With DFT-HSE06, we obtain for PtBa4 [P2/m, monoclinic] a frequency of the lowest Γ-point optical mode (negative values denote imaginary frequencies) of 20.47 cm^-1.
With DFT-PBEsol, we obtain for Zn3CdSe2Te2 [P3m1, trigonal] a frequency of the lowest Γ-point optical mode (negative values denote imaginary frequencies) of 27.28 cm^-1, a κ_l,avg (300 K) of 4.155 W/(m·K), a κ_lat ⊥ c at room temperature of 4.686 W/(m·K), a lattice thermal conductivity in the c direction at room temperature of 3.093 W/(m·K) and a direction-averaged lattice contribution to the thermal conductivity at room temperature with every element isotopically pure of 4.258 W/(m·K).
With DFT-HSE06, we obtain for CaLaIrGa [Amm2] a frequency of the lowest Γ-point optical mode (negative values denote imaginary frequencies) of 82.23 cm^-1.
With DFT-HSE06, we obtain for TiAl2 [Cmmm] (+6.75% shear strain between [100] and [001]) a frequency of the lowest Γ-point optical mode (negative values denote imaginary frequencies) of 220.7 cm^-1.